Computed values

| Formula | Case | Method | Distance between the ruthenium solute and its closest copper neighbor [Å] | net atomic charge of the Ru solute (Bader) [e] | Hirshfeld magnetic moment of the Ru solute [μB] | Atomic volume of the Ru solute (Voronoi) [Å^3] |
|---|---|---|---|---|---|---|
| Ru at the Σ19 (331) symmetric tilt boundary about the [1-10] axis in fcc Cu | most favorable segregation site, 1 solute per 1.11 nm² | r²SCAN | 2.55 | -0.23 | 0.00 | 12.4 |